Calculated properties

Ba2Si3Ge (C222) | SevenNet-0 (machine-learned potential) | highest zone-centre vibration of the computed cell 345.5 cm⁻¹ | energy relative to the Imm2 order -12.43 meV/atom
Sr₂ZrSnO₆ (#124) | rigid-ion Morse (force field) | highest zone-centre vibration of the computed cell 927.5 cm⁻¹ | energy relative to the I4/m order 1.501 meV/atom
NaLiSe₂ (#187) | GGA-PBEsol | highest zone-centre vibration of the computed cell 259.2 cm⁻¹ | energy relative to the P3m1 order with 50% unlike pairs 0.408 meV/atom
MgMnTe₂ (#115), +1.2% uniaxial strain along [001] | MACE-MPA-0+D3(BJ) (machine-learned potential) | highest zone-centre vibration of the computed cell 254.5 cm⁻¹ | energy relative to the unstrained cell 0.263 meV/atom | uniaxial stress, positive in tension 0.224 GPa
Li₂TaNbO₆ (#12) | MACE-MPA-0 (machine-learned potential) | highest zone-centre vibration of the computed cell 743.9 cm⁻¹ | energy relative to the C2 order 0.338 meV/atom
LaBiAl₂O₆ (#132) | MACE-MPA-0 (machine-learned potential) | highest zone-centre vibration of the computed cell 698.4 cm⁻¹ | energy relative to the I-42m order 1.276 meV/atom
MgO (#123) | rev-vdW-DF2 | highest zone-centre vibration of the computed cell 649.7 cm⁻¹
NaAgO (#215) | SevenNet-l3i5 (machine-learned potential) | highest zone-centre vibration of the computed cell 334.3 cm⁻¹ | energy relative to the F-43m order -36.57 meV/atom
KCrO₂ (#12) | r²SCAN | highest zone-centre vibration of the computed cell 565.3 cm⁻¹ | largest spin moment on one atom 2.443 μB
CaPb₂ (#194), on the lattice of CaIn2 | SevenNet-l3i5 (machine-learned potential) | highest zone-centre vibration of the computed cell 154.3 cm⁻¹
CaSrO₂ (#123) | LDA | highest zone-centre vibration of the computed cell 400.5 cm⁻¹
fcc Au | MACE-MPA-0 (machine-learned potential) | highest zone-centre vibration of the computed cell 129.3 cm⁻¹
PbCdTe2 (Imma) | PET-MAD-S 1.6 (machine-learned potential) | highest zone-centre vibration of the computed cell 125.2 cm⁻¹ | energy relative to the R-3m order 17.42 meV/atom
HfGeSi₂O₈ (#17) | MACE-MPA-0 (machine-learned potential) | highest zone-centre vibration of the computed cell 935.5 cm⁻¹ | energy relative to the C222 order -21.27 meV/atom
SbNbO4 (Pnna) | MACE-MPA-0 (machine-learned potential) | highest zone-centre vibration of the computed cell 873.9 cm⁻¹
BaSrTiSnO₆ (#129) | MACE-MPA-0 (machine-learned potential) | highest zone-centre vibration of the computed cell 749.7 cm⁻¹
SnO (Fm-3m) | LDA | highest zone-centre vibration of the computed cell 324.6 cm⁻¹
Fe (I4/mmm), -3.6% biaxial strain in the (110) plane | MEAM (force field) | highest zone-centre vibration of the computed cell 258.5 cm⁻¹ | energy relative to the unstrained cell 7.629 meV/atom | mean in-plane stress, positive in tension -4.183 GPa
WFeB (#69) | PET-OMat-S (machine-learned potential) | highest zone-centre vibration of the computed cell 670.4 cm⁻¹
Ni (#139) | MACE-MPA-0 (machine-learned potential) | highest zone-centre vibration of the computed cell 267.6 cm⁻¹
CdNiF₄ (#123) | MACE-MPA-0 (machine-learned potential) (remark: not the ground state) | highest zone-centre vibration of the computed cell 454.0 cm⁻¹
Sr₂ZrRuO₆ (#124) | SevenNet-0 (machine-learned potential) | highest zone-centre vibration of the computed cell 773.2 cm⁻¹ | energy relative to the I4/m order 21.45 meV/atom
AgGa₄ (#68) | PET-OMat-S (machine-learned potential) | highest zone-centre vibration of the computed cell 170.8 cm⁻¹
simple cubic Sn | PET-OMAD-S (machine-learned potential) | highest zone-centre vibration of the computed cell 120.2 cm⁻¹